r2SCAN gives an Ir2CoPt(110) slab in P4mm, no. 99 (7.6-Å-thick slab) a calculated bandgap of 0.00 eV.

r2SCAN predicts that Ca2MgAsSb in Cmc2_1, no. 36 has a calculated bandgap of 1.38 eV.

PBEsol predicts that Fe2TlS2 in I4/mmm, no. 139 has a calculated bandgap of 0.00 eV.

HSE06 predicts that a film with its surfaces parallel to the (110) planes of CoPt2Cu (approx. thickness 8 Å, Al instead of the outermost Co) has a calculated bandgap of 0.00 eV.